Computed values

compound & space group & system & theory & remark & result \\
\hline
non-crystalline SiO2 carrying 4.1 OH per nm² of surface & - & N atom (in a molecule with no bond to the surface; bonded to 2 H and C; accepting an H bond from O) of intact adsorbed aniline, at a coverage of 0.69/nm² & r2SCAN ΔSCF on r2SCAN+rVV10 geometries & not checked against measurements; one small patch, and a learned potential made the glass; the surface is metastable, as it has a lower form & ΔBE(N 1s) vs. N bonded to 2 H and C in C6H5NH2(g) 0.02 eV; initial-state part of the N 1s shift (relative to N bonded to 2 H and C in gaseous aniline) 0.95 eV; final-state (screening) part of the N 1s shift (relative to N bonded to 2 H and C in gaseous aniline) -0.93 eV \\
bare Mo(110) & - & N atom (in C2H6N; bonded to 2 C, and to 2 Mo of the surface) of the adsorbed product of the step Ta(NMe2)5 → Ta(NMe2)4* + NMe2*, coverage 0.89 per nm² & RPBE ΔSCF on r2SCAN+rVV10 geometries & not checked against measurements; the product may have lower forms & N 1s BE shift (adsorbate-free surface WF added, ref. avg. of inequivalent N atoms bonded to 2 C and Ta in PDMAT gas) 0.27 eV \\
wurtzite aluminium nitride & P63mc & Zr_Al, charge +1, atom: N with 3 Al at 1.89 to 1.91 Å and 1 Zr at 2.04 Å, 2.0 Å from the defect & r2SCAN ΔSCF & such values missed their lab check & N 1s core-level shift (CLS) referenced to the ideal bulk crystal 0.54 eV; N 1s initial-state CLS vs. defect-free bulk 0.75 eV; screening contribution to the N 1s binding-energy shift with respect to the pristine crystal -0.21 eV \\
hexagonal gallium(III) nitride & - & S_N, charge +1, atom: N with 4 Ga at 1.91 to 1.96 Å, 3.3 Å from the defect & PBEsol ΔSCF on r2SCAN geometries & such values missed their lab check & N 1s core-level shift (CLS) referenced to the ideal bulk crystal 0.46 eV \\
non-crystalline HfO2 carrying 6.7 OH per nm² of surface & - & N atom (bonded to H and 2 C, and to Hf of the surface) of intact adsorbed HNMe2, at a coverage of 0.84/nm² & HSE06 ΔSCF on r2SCAN+rVV10 geometries & not checked against measurements; one small patch, and a learned potential made the glass & core-level N 1s binding-energy shift (relative to N bonded to H and 2 C in gaseous HNMe2) -0.03 eV \\
β-trisilicon tetranitride & - & (H_i + Mg_Si) complex, charge -1, atom: N with 1 H at 1.05 Å, 2 Si at 1.74 Å and 1 Mg at 2.03 Å, 1.0 Å from the defect & PBEsol ΔSCF on r2SCAN geometries & such values missed their lab check & N 1s core-level shift relative to the same site in the perfect crystal 0.06 eV; N 1s core-level shift with respect to the site-averaged pristine bulk value -0.23 eV \\
sinoite (disilicon dinitride oxide) & - & (V_O + Al_Si) complex, charge -1, atom: N with 2 Si at 1.69 Å and 1 Al at 1.85 Å, 1.9 Å from the defect & PBEsol ΔSCF on r2SCAN geometries & such values missed their lab check & N 1s core-level shift (CLS) referenced to the ideal bulk crystal -1.51 eV \\
pristine α-Al2O3(0001) & - & N atom (bonded to C and W) of intact adsorbed W(NtBu)2(NMe2)2, at a coverage of 0.73/nm² & r2SCAN ΔSCF on r2SCAN+rVV10 geometries & not checked against measurements; less sure, as electrons probably drifted into a level that the hole pulls down & core-level N 1s binding-energy shift (relative to N bonded to C and W in gaseous W(NtBu)2(NMe2)2) 1.33 eV; final-state (screening) part of the N 1s shift (relative to N bonded to C and W in gaseous W(NtBu)2(NMe2)2) -0.99 eV \\
Ru(0001) slab with H adatoms in threefold fcc sites at full monolayer coverage & - & N atom (in C5H9N2, which has no bond to the surface; bonded to 3 C; one of 2 alike) of reacted 1,3-dimethylimidazol-2-ylidene (turned into C5H9N2 (with H from the slab, with no bond to the surface)), at a coverage of 0.99/nm² & PBEsol ΔSCF on r2SCAN+rVV10 geometries & not checked against measurements; other products may be lower; a charge-transfer final state, so the main line may lie higher & core-level N 1s binding-energy shift (relative to N bonded to 3 C in gaseous IMe, after adding the adsorbate-free surface's work function) 0.94 eV \\
Si(100)-(2×1) with two H atoms per dimer, one at each end & - & N atom (in C10H24MoN3; bonded to C and Mo; one of 2 alike) of the adsorbed product of the step Si-H* + Mo(NtBu)2(NMe2)2 → Si-Mo(NtBu)2(NMe2)* + HNMe2, at a coverage of 0.85/nm² & r2SCAN ΔSCF on r2SCAN+rVV10 geometries & not checked against measurements; the product may have lower forms & core-level N 1s binding-energy shift (relative to N bonded to C and Mo in gaseous Mo(NtBu)2(NMe2)2) -0.23 eV; initial-state part of the N 1s shift (relative to N bonded to C and Mo in gaseous Mo(NtBu)2(NMe2)2) 1.10 eV; final-state (screening) part of the N 1s shift (relative to N bonded to C and Mo in gaseous Mo(NtBu)2(NMe2)2) -1.33 eV \\
clean a-InGaZnO4 slab & - & N atom (bonded to N, and to Zn of the surface) of intact adsorbed N2O, at a coverage of 0.86/nm² & HSE06 ΔSCF on r2SCAN+rVV10 geometries & not checked against measurements; one small patch, and a learned potential made the glass; less sure, as electrons probably drifted into a level that the hole pulls down & BE(N 1s) − BE(N 1s, N bonded to N in N2O gas) -0.20 eV \\
bare Ir(111) & - & N atom (bonded to N and C, and to Ir of the surface) of intact adsorbed benzotriazole, coverage 0.98 per nm² & RPBE ΔSCF on r2SCAN+rVV10 geometries & not checked against measurements & core-level N 1s binding-energy shift (relative to N bonded to N and C in gaseous benzotriazole, after adding the adsorbate-free surface's work function) -0.97 eV \\
adsorbate-free (111) surface of CoSi2 with Si/Co/Si as its top three atomic layers & - & N atom (bonded to 2 Si and 2 Co of the surface) of reacted NF3 (split into N (on Co and Si) and 3 × F (on Si)), at a coverage of 0.91/nm² & PBEsol ΔSCF on r2SCAN+rVV10 geometries & not checked against measurements; other products may be lower & N 1s binding energy shift relative to N bonded to 3 F in gas-phase NF3, with the work function of the adsorbate-free surface added -11.86 eV \\
Al0.25Ga0.75N capped with Si3N4 on its polar surfaces & - & N atom (bonded to 3 Si at 1.61 to 1.73 Å; 3.4 Å from the defect's centre; 5.6 Å into the amorphous Si3N4 from the interface at the N face (000-1) of Al0.25Ga0.75N) at an N vacancy (charge 0; spin moment 1 μB; 3.4 Å into the amorphous Si3N4 from the interface at the metal face (0001) of Al0.25Ga0.75N) in a stack & HSE06 ΔSCF & atoms' shifts narrowly missed their lab check; one small model of the interface; the mean of any spin-split line & N 1s binding energy shift with respect to the same atom without the defect -0.58 eV \\